an O vacancy with added N near the interface of SiO2 on Si3N4, 0.2 Å into the amorphous Si3N4 from interface 1
functional: HSE
remark: one site in one model; one charge is only metastable; the glass itself may hold the carrier; this method missed its lab check
transition level above valence band of amorphous Si3N4 (+1/0): -0.37 eV

adsorbed [Al(N(CH3)2)2(acac)] on the aluminum/iridium-terminated (110) surface of IrAl, acac: acetylacetonate
functional: detailed balance with unit sticking on rev-vdW-DF2
remark: this method missed its lab check on binding energies
log10 of the desorption rate constant in s⁻¹ (200 °C): -4.7
log10 of the desorption rate constant in s⁻¹ (300 °C): 0.1
log10 of the desorption rate constant in s⁻¹ (400 °C): 3.5

orthorhombic Hf0.5Zr0.5O2 slab between the (111) surfaces of two TiN electrodes, with a further 5.6 O atoms per square nanometre, Cl on O's site (1.6 Å into the orthorhombic Hf0.5Zr0.5O2 from the electrode's outer plane that the polarization points away from; nearest its centre are Cl at 0.0 Å, Ti at 2.4 Å and Ti at 2.5 Å) in a stack
functional: PBEsol on r2SCAN geometries
remark: atoms' shifts narrowly missed their lab check; one small model of the interface; the oxide has a head-to-head domain wall
initial-state O 1s binding-energy shift caused by the defect (one atom 3.3 Å from the defect's centre): 0.24 eV

a free-standing (101) film of 3 cation layers cut from tetragonal (P42/nmc) Hf0.5Zr0.5O2, indexed on a 3.6 × 3.6 × 5.2 Å cell, Hf and Zr in alternate planes, bare
functional: PBEsol in Quantum ESPRESSO on r2SCAN+rVV10 geometries
remark: not checked against measurements; it may have no barrier to the lower form; only metastable
surface energy (mean of both faces): 1.23 J/m2

melt-quenched amorphous InGaZnO4 (quench rate 270 K/ps), O atom (bonded to 2 In and 1 Ga; 2.99 Å from the defect) at interstitial H (charge +1; as a hydroxyl; nearest metals Zn at 2.5 Å, Ga at 2.6 Å, In at 2.6 Å, Zn at 2.9 Å and In at 3.1 Å)
functional: HSE06 on r2SCAN geometries
remark: such values missed their lab check; a learned potential made the glass
quadrupole coupling C_Q of ¹⁷O: 5.76 MHz

a free-standing (111) film of 5 cation layers cut from cubic (Fm-3m) HfO2, with 4 H2O taken up on each face per 44 Å² cell
functional: r2SCAN+rVV10
remark: not checked against measurements; the film left that phase as it relaxed, and what it became depends on the search; some molecules are loosely bound and turn easily; sensitive to the arrangement of H
change from the bulk in the spacing between cation layers 1 and 2 (counted from the face with the higher vacuum level): 6.9 %
change from the bulk in the spacing between cation layers 2 and 3 (counted from the face with the higher vacuum level): 7.4 %
change from the bulk in the spacing between cation layers 3 and 4 (counted from the face with the higher vacuum level): 7.5 %
change from the bulk in the spacing between cation layers 4 and 5 (counted from the face with the higher vacuum level): 6.9 %

C2H4 adsorbed on the Si-precovered (15.4 nm⁻²), Co/Si-terminated (100) surface of CoSi, periodic surface cell of 1.17 square nanometres
functional: optB88-vdW//rev-vdW-DF2
remark: the same calculation in rev-vdW-DF2 missed its lab check on clean surfaces; the surface itself rearranges
adsorption energy (negative if bound): -1.78 eV
change in adsorption energy from the clean surface (positive if weaker): -0.51 eV

non-crystalline In–Ga–Zn oxide with [In]:[Ga]:[Zn] = 1:1:4, O atom (bonded to 2 Ga and 1 Zn; 1.82 Å from the defect) at interstitial H (charge -1; as a hydroxyl; nearest metals Ga at 2.4 Å, Zn at 2.5 Å, Zn at 2.6 Å, Ga at 2.8 Å and Ga at 3.0 Å)
functional: r²SCAN
remark: not checked against measurements; a learned potential made the glass; it may ionize in a larger cell; metals trap two of the electrons, and in HSE06 such forms are almost never as stable as charge +1; without the cell's charged background, about 0.2 eV higher per unit of positive charge; with the core hole its sign may differ
initial-state O 1s binding-energy shift (relative to its element's mean in the defect-free film): 0.45 eV
initial-state O 1s binding-energy shift (relative to the same atom without the defect): 0.22 eV

third intermediate in the aqueous cleavage of the Si-O bond of Si(OSiH3)2F-OSiH3 (a cluster model of SiO2) by F⁻ with NH4⁺, 3 further explicit waters, etchant at 1 mol/L, its parts already together, associative path; at this point: adduct
functional: B3LYP-D4/C-PCM
Si-O distance (bond to the leaving group): 1.753 Å

isolated neutral As–Ir diatomic system, lowest-lying state found, measured from the free-atom dissociation limit
functional: scalar-relativistic PBE0
remark: not checked against measurements; lacks spin-orbit coupling, which matters here
interaction energy (1 Å apart): 197.2 eV
interaction energy (1.1 Å apart): 122.8 eV
interaction energy (1.2 Å apart): 75.15 eV
interaction energy (1.3 Å apart): 44.96 eV
interaction energy (1.4 Å apart): 25.88 eV
interaction energy (1.5 Å apart): 13.81 eV

the gas-phase dissociative ionization e⁻ + GeCl3(OH) → GeCl2(OH) + Cl⁺ + 2 e⁻
functional: r2SCAN-D4//ωB97X-D3(BJ)
remark: not checked against measurements
thermochemical threshold energy at 0 K: 16.81 eV

surface step CH3CH2OH* + O* → CH3CH2O* + OH* on the (0001) face of ruthenium
functional: harmonic transition-state theory on optB88-vdW//rev-vdW-DF2
remark: the same calculation in rev-vdW-DF2 missed its lab check on barriers
log10 of the forward rate constant in s⁻¹ (200 °C, per site at unit coverages): 8.7
log10 of the forward rate constant in s⁻¹ (300 °C, per site at unit coverages): 9.3
log10 of the forward rate constant in s⁻¹ (400 °C, per site at unit coverages): 9.8
log10 of the backward rate constant in s⁻¹ (300 °C, per site at unit coverages): 9.3

gaseous CF3CF2CFCF2CF2CF3
functional: ωB97M-V//ωB97X-D3(BJ)
remark: not checked against measurements
adiabatic electron affinity: 2.87 eV

OH-terminated α-Al2O3(0001) with a bridging OH density of 15.3 nm⁻², ordered monolayer of the aminosilane C8H21NSi (O-H* + R-SiMe2(NMe2) → O-SiMe2R* + HNMe2, R = butyl), 2.56 molecules/nm², 2 per cell
functional: r2SCAN+rVV10 on rev-vdW-DF2 geometries
remark: this kind of calculation missed its lab check; such changes were mostly too negative
change in work function on coating (the step in the vacuum level, with no band bending): 0.37 eV

(2×1)-reconstructed Si(100) surface with each dimer atom capped by a single H, etch step (*Si)2(*SiH)CF + HF(g) → (*Si)(*SiH)CHF + *SiF (HF breaking the C-Si back bond; C in place of the reacting Si atom), lateral cell size: 1.18 nm²
functional: RPBE//r2SCAN+rVV10
remark: r2SCAN+rVV10 missed its lab check on barriers
activation barrier (from the adsorbed state): 1.72 eV
transition-state energy (relative to the separated reactants): 1.67 eV
reverse barrier: 2.04 eV

Si32C16O48H32 supercell representing OSG (SiCOH) with one CH2 bridge per three oxygen bridges, reaction Si-O + HF → Si-F + H-O of one molecule with one Si-O bond, site-averaged over 3 representative bonds
functional: rev-vdW-DF2 on r2SCAN+rVV10 geometries
remark: barely checked against measurements; the glass is a bond-switching model; probably about 0.2 eV too low, to judge by coupled cluster on molecules
transition-state energy (relative to the free gas and the empty glass): 1.03 eV
activation barrier (from the molecule's lowest state beside the bond): 1.46 eV

TiN [Fm-3m], under (110)[001] shear, all other stress components relaxed
functional: r²SCAN
true shear stress (at 21% shear strain): 38.8 GPa
true shear stress (at 24.5% shear strain): 45.3 GPa
true shear stress (at 28% shear strain): 51.4 GPa

elementary step NH3* + Br* ⟶ NH2* + HBr* on Br-precovered Mo(110) at 6.2 Br per nm², periodic surface cell of 1.12 square nanometres
functional: harmonic transition-state theory on r2SCAN+rVV10//rev-vdW-DF2
remark: the same calculation in rev-vdW-DF2 missed its lab check on clean surfaces' barriers; the barrier may be too high, as the path starts above the reactants' lowest state
log10 of the forward rate constant in s⁻¹ (200 °C, per site at unit coverages): -10.0
log10 of the forward rate constant in s⁻¹ (300 °C, per site at unit coverages): -5.9
log10 of the forward rate constant in s⁻¹ (400 °C, per site at unit coverages): -3.1
log10 of the backward rate constant in s⁻¹ (300 °C, per site at unit coverages): 8.3

an extra Al atom in amorphous W4N, relaxed from the largest voids, mean over sites
functional: RPBE on r2SCAN geometries
remark: not checked against measurements; a learned potential made the glass
solution energy (against bulk Al): 0.65 eV

rutile-type TiO2 with 1 Zr substituted for Ti per 8 formula units, (110) epi layer, fully strained to MoO2, sp. gr. C1m1
functional: GGA-PBEsol
remark: not checked against measurements; for one orientation of the dopants
calculated band gap: 2.13 eV

electron-attachment-induced fragmentation of vapor-phase VOF3 into VOF2⁻ and neutral F
functional: B2GP-PLYP-D3(BJ)//ωB97X-D3(BJ)
remark: not checked against measurements
thermochemical threshold energy at 0 K: 3.29 eV

complex of AlH(C2H5)2 with AlH2(C2H5) formed when Al(C2H5)3 and AlH3 exchange ligands in the gas phase, singlet state
functional: r2SCAN-D4//ωB97X-D3(BJ)
remark: not checked against measurements
enthalpy at 298 K relative to the separated reactants: -154.0 kJ/mol

perovskite-type CaTiO3 in which zirconium replaces 4 of the titanium atoms in 8 formula units, 1 SQS cell, unstressed, sp. gr. P1, a_pc ≤ b_pc ≤ c_pc, monodomain, 0 K, const. strain
functional: DFT-LDA
remark: the same calculation in r2SCAN+rVV10 missed its lab check; the cell is polar, so this may be a frozen ferroelectric's response; r2SCAN+rVV10 overestimates undoped CaTiO3's permittivity
permittivity between fields of ±1 MV/cm (along a): 68.4
polarization induced by 1 MV/cm (along a, in the stiffer sense): 5.85 μC/cm²
energy density stored at 1 MV/cm (along a, in the stiffer sense): 2.81 J/cm³
polarization induced by 1 MV/cm (along a, in the softer sense): 6.09 μC/cm²
energy density stored at 1 MV/cm (along a, in the softer sense): 3.00 J/cm³

gallium zinc oxide (amorphous, 1 Ga per 2 Zn), Ga atom (neighbours O at 1.83, 1.86, 1.87 and 1.91 Å; nearest metal Zn at 2.84 Å; 3.62 Å from the defect) at an O vacancy (charge +1; the missing O was bonded to 1 Ga and 2 Zn; nearest metals Zn at 1.6 Å, Ga at 1.8 Å, Zn at 2.4 Å, Ga at 3.2 Å and Zn at 3.4 Å)
functional: HSE06 on r2SCAN geometries
remark: not checked against measurements; a learned potential made the glass; this method's Ga and In couplings were 30 to 70% too small in two measured radicals; the isotropic part lacks core polarization; this form is never the stable one in HSE06
isotropic ⁶⁹Ga hyperfine coupling: -15.5 MHz
principal ⁶⁹Ga hyperfine value (smallest in size): -14.7 MHz
principal ⁶⁹Ga hyperfine value (middle in size): -15.6 MHz
principal ⁶⁹Ga hyperfine value (largest in size): -16.3 MHz